First-principles data

According to HISS, Cr3Pt13 in Amm2 (remark: not the ground state) has a theoretical electronic band gap of 0.00 eV. According to HSE12s, Al in R-3m has a theoretical electronic band gap of 0.00 eV. Experiment gives Al (Fm-3m) a band gap of 0 eV (a metal, no gap).